{"compound": "amorphous In-Ga-Zn oxide (In:Ga:Zn = 1:1:4)", "system": "O atom (bonded to 4 Zn; 3.62 Å from the defect) at an O vacancy holding two H (charge +2; as one H on metal and a hydroxyl; the missing O was bonded to 2 Ga and 1 Zn; nearest metals Ga at 1.8 Å, Zn at 1.9 Å, Ga at 2.0 Å, Ga at 3.2 Å and Ga at 3.4 Å)", "method": "LAK on r2SCAN geometries", "remark": "such values missed their lab check; a learned potential made the glass", "NQCC C_Q for ¹⁷O [MHz]": 2.69}
{"compound": "amorphous indium gallium zinc oxide with an atomic ratio of In:Ga:Zn = 1:3:2", "system": "Ga atom (bonded to 4 O; 3.75 Å from the defect) at an O vacancy holding one H (charge +1; as H on metal; the missing O was bonded to 2 In, 1 Ga and 1 Zn; nearest metals Ga at 1.7 Å, In at 2.1 Å, In at 2.6 Å, Zn at 2.6 Å and Ga at 3.7 Å)", "method": "r2SCAN meta-GGA", "remark": "not checked against measurements; a learned potential made the glass; without the cell's charged background, about 0.2 eV higher per unit of positive charge; with the core hole its sign may differ", "initial-state chemical shift of the Ga 1s binding energy from its mean in the defect-free film [eV]": 0.26, "ΔEB(Ga 1s, initial state) with respect to the same site in the defect-free cell [eV]": 0.09}
{"compound": "orthorhombic Hf0.5Zr0.5O2(100) film on an amorphous SiO2 substrate", "system": "O atom (bonded to 2 Hf at 2.13 to 2.22 Å and 2 Zr at 2.20 to 2.26 Å; 4.9 Å from the defect's centre; 2.4 Å into the orthorhombic Hf0.5Zr0.5O2 from the interface) at an O vacancy (charge 0; 2.1 Å into the amorphous SiO2 from the interface) in a stack", "method": "HSE06 ΔSCF", "remark": "atoms' shifts narrowly missed their lab check; one small model of the interface; the alloy is an ordered stand-in", "core-level O 1s binding-energy shift (relative to the mean line inside the orthorhombic Hf0.5Zr0.5O2 without the defect) [eV]": 0.27}
{"compound": "α-cristobalite SiO2(101) surface with a single-silanol density of 4.9 nm⁻²", "system": "reaction O-BCl2* + NH3 → O-BCl(NH2)* + HCl (co-reactant's ligand exchange; following O-H* + BCl3 → O-BCl2* + HCl; the grafted B is bonded to one O of the surface), 1.63 nm² supercell", "method": "rev-vdW-DF2//r2SCAN+rVV10", "remark": "not checked against measurements", "E_ads before reaction (negative = bound) [eV]": -1.47, "reaction energy at the most stable site found, from separated reactants to separated products [eV]": -0.45}